r2SCAN gives a Ga atom (bonded to 5 O at 1.84 to 2.05 Å) in amorphous Ga-Zn oxide (Ga:Zn = 2:1) (defect-free, quenched sample 5) (remark: such values missed their lab check; a learned potential made the glass) a nuclear quadrupole coupling constant C_Q of ⁷¹Ga of -20.7 MHz and an electric field gradient asymmetry parameter of 0.55. HSE06 on r2SCAN geometries gives a Ga atom (bonded to 4 O at 1.84 to 1.87 Å) (the lower in coupling of 2 such) in amorphous Ga2O3 (defect-free, quenched sample 5) (remark: such values missed their lab check; a learned potential made the glass) a nuclear quadrupole coupling constant C_Q of ⁷¹Ga of -13.7 MHz. HSE06 on r2SCAN geometries gives a Ga atom (bonded to 5 O; 3.34 Å from the defect) at interstitial H (charge -1; as a hydroxyl; nearest metals Ga at 2.3 Å, Ga at 2.5 Å, In at 2.6 Å, Ga at 2.6 Å and In at 2.9 Å) in amorphous In-Ga-O with In:Ga = 1:1 (remark: such values missed their lab check; a learned potential made the glass; metals trap two of the electrons, and in HSE06 such forms are almost never as stable as charge +1; includes a lasting rearrangement of the glass) a nuclear quadrupole coupling constant C_Q of ⁷¹Ga of -25.4 MHz. LAK on r2SCAN geometries predicts that a Ga atom (bonded to 4 O; 3.55 Å from the defect) at an O vacancy (charge +2; the missing O was bonded to 3 Ga; nearest metals Ga at 1.9 Å, Ga at 2.1 Å, Ga at 2.4 Å, Ga at 3.3 Å and Ga at 3.3 Å) in amorphous indium gallium zinc oxide with an atomic ratio of In:Ga:Zn = 1:3:2 (remark: such values missed their lab check; a learned potential made the glass; includes a lasting rearrangement of the glass) has a nuclear quadrupole coupling constant C_Q of ⁷¹Ga of 20.6 MHz. LAK on r2SCAN geometries gives a Ga atom (bonded to 4 O; 2.83 Å from the defect) at interstitial H (charge +1; as a hydroxyl; nearest metals Ga at 2.5 Å, In at 2.6 Å, Ga at 2.7 Å, Ga at 2.8 Å and In at 3.2 Å) in amorphous In-Ga-O with In:Ga = 1:2 (remark: such values missed their lab check; a learned potential made the glass) a nuclear quadrupole coupling constant C_Q of ⁷¹Ga of -17.8 MHz. HSE06 on r2SCAN geometries predicts that a Ga atom (bonded to 4 O at 1.80 to 1.86 Å) in amorphous indium gallium zinc oxide with an atomic ratio of In:Ga:Zn = 2:1:2 (quenched sample no. 6, free of defects) (remark: such values missed their lab check; a learned potential made the glass) has a nuclear quadrupole coupling constant C_Q of ⁷¹Ga of -16.7 MHz. HSE06 on r2SCAN geometries predicts that a Ga atom (bonded to 4 O at 1.83 to 1.88 Å) (the lower in coupling of 2 such) in amorphous indium gallium zinc oxide with an atomic ratio of In:Ga:Zn = 3:2:1 (quenched sample no. 3, free of defects) (remark: such values missed their lab check; a learned potential made the glass) has a nuclear quadrupole coupling constant C_Q of ⁷¹Ga of 16.1 MHz. LAK on r2SCAN geometries predicts that a Ga atom (neighbours O at 1.85, 1.86 and 1.88 Å; H at 1.55 Å; nearest metal Zn at 2.98 Å; 1.55 Å from the defect) at interstitial H (charge -1; as H on metal; nearest metals Ga at 1.5 Å, Zn at 2.0 Å, Ga at 3.0 Å, Ga at 3.3 Å and Ga at 3.3 Å) in amorphous Ga-Zn-O with Ga:Zn = 5:1 (remark: such values missed their lab check; a learned potential made the glass; usually not the lowest form at this charge; includes a lasting rearrangement of the glass) has a nuclear quadrupole coupling constant C_Q of ⁷¹Ga of -24.3 MHz and an electric field gradient asymmetry parameter of 0.26. HSE06 on r2SCAN geometries gives a Ga atom (bonded to 4 O; 2.85 Å from the defect) at interstitial H (charge -1; as H on metal; nearest metals Ga at 1.5 Å, Ga at 2.7 Å, Ga at 2.8 Å, Ga at 2.9 Å and Ga at 3.1 Å) in amorphous In-Ga-O with In:Ga = 1:5 (remark: such values missed their lab check; a learned potential made the glass; usually not the lowest form at this charge) a nuclear quadrupole coupling constant C_Q of ⁷¹Ga of 23.3 MHz. HSE06 on r2SCAN geometries predicts that a Ga atom (bonded to 4 O; 3.80 Å from the defect) at interstitial H (charge +1; as a hydroxyl; nearest metals Zn at 2.3 Å, Zn at 2.4 Å, Zn at 2.4 Å, Zn at 2.6 Å and Ga at 3.6 Å) in amorphous Ga-Zn-O with Ga:Zn = 1:1 (remark: such values missed their lab check; a learned potential made the glass; the sign means little, as η is near 1) has a nuclear quadrupole coupling constant C_Q of ⁷¹Ga of 13.5 MHz. r2SCAN predicts that a Ga atom (bonded to 4 O; 2.78 Å from the defect) at an O vacancy with one H 2.5 Å away (charge -1; as H on metal; the missing O was bonded to 2 In and 2 Zn; the metals nearest to the vacant site are In at 1.7 Å, Zn at 1.8 Å, In at 2.1 Å, Zn at 2.3 Å and Ga at 3.4 Å) in amorphous InGaZnO4 of low density (5.24 g/cm³) (remark: such values missed their lab check; a learned potential made the glass; it may ionize in a larger cell; metals trap two of the electrons, and in HSE06 such forms are almost never as stable as charge +1) has a nuclear quadrupole coupling constant C_Q of ⁷¹Ga of 25.5 MHz and an electric field gradient asymmetry parameter of 0.86. r2SCAN gives a Ga atom (bonded to 4 O at 1.83 to 1.89 Å) (the 3rd highest in coupling of 3 such) in amorphous indium gallium zinc oxide with an atomic ratio of In:Ga:Zn = 1:3:6 (quenched sample no. 5, free of defects) (remark: such values missed their lab check; a learned potential made the glass; the sign means little, as η is near 1) a nuclear quadrupole coupling constant C_Q of ⁷¹Ga of -15.9 MHz and an electric field gradient asymmetry parameter of 0.91.